With GFN1-xTB (tight binding), we obtain for C$_{3}$Si (P$\bar{4}$m2) (+2% biaxial strain parallel to (001)) an energy relative to the unstrained cell of 10.57 meV/atom and a mean in-plane stress, positive in tension of 10.02 GPa. With PET-OMat-S (machine-learned potential), we obtain for CeAlSn (I4$_{1}$md) (-2.4% biaxial strain parallel to (001)) an energy relative to the unstrained cell of 6.849 meV/atom and a mean in-plane stress, positive in tension of -2.127 GPa. With PET-OMat-S (machine-learned potential), we obtain for Pt$_{2}$AuAg (P2/m) (-1.5% biaxial strain parallel to (001)) an energy relative to the unstrained cell of 7.377 meV/atom and a mean in-plane stress, positive in tension of -4.953 GPa. With PBE, we obtain for SnZrGe$_{2}$Si$_{2}$N$_{8}$ (Pm) (+3% biaxial strain parallel to (010)) an energy relative to the unstrained cell of 24.83 meV/atom and a mean in-plane stress, positive in tension of 9.650 GPa. With PET-OMAD-S (machine-learned potential), we obtain for LaCuOSe (P4/nmm) (-1% biaxial strain parallel to (001)) an energy relative to the unstrained cell of 1.487 meV/atom and a mean in-plane stress, positive in tension of -1.375 GPa. With PET-MAD-S 1.6 (machine-learned potential), we obtain for Cu6Sn5 (C2/c) (+2% biaxial strain in the (001) plane) an energy relative to the unstrained cell of 5.746 meV/atom and a mean in-plane stress, positive in tension of 2.510 GPa. With EAM (force field), we obtain for Fe$_{2}$PtPdNi$_{4}$ (Amm2) ([001] axis strained uniaxially by -1.5%) an energy relative to the unstrained cell of 0.636 meV/atom and a uniaxial stress, positive in tension of -1.106 GPa. Calculations on ordered ZnS$_{0.5}$Se$_{0.5}$ (P$\bar{4}$m2) (+2.4% (110) biaxial strain, out-of-plane dimension fixed) with revPBE+D3 yield an energy relative to the unstrained cell of 12.43 meV/atom and a mean in-plane stress, positive in tension of 3.691 GPa. Calculations on InGaSb2 (P3m1) (-3% uniaxial strain along [11-20]) with PBEsol yield an energy relative to the unstrained cell of 5.979 meV/atom and a uniaxial stress, positive in tension of -2.070 GPa. Calculations on ordered In$_{0.6}$Ga$_{0.4}$As (R3m) (+1.6% (11$\bar{2}$0) biaxial strain, out-of-plane dimension fixed) with LDA yield an energy relative to the unstrained cell of 5.888 meV/atom and a mean in-plane stress, positive in tension of 2.252 GPa. With CHGNet 0.3.0 (machine-learned potential), we obtain for BaPbLaPO$_{6}$ (F$\bar{4}$3m) (+1% biaxial strain parallel to (001)) an energy relative to the unstrained cell of 1.926 meV/atom and a mean in-plane stress, positive in tension of 2.185 GPa. Calculations on GeSi$_{2}$ (P$\bar{3}$m1) (-3.6% biaxial strain parallel to (0001)) with r2SCAN yield an energy relative to the unstrained cell of 39.39 meV/atom and a mean in-plane stress, positive in tension of -8.827 GPa.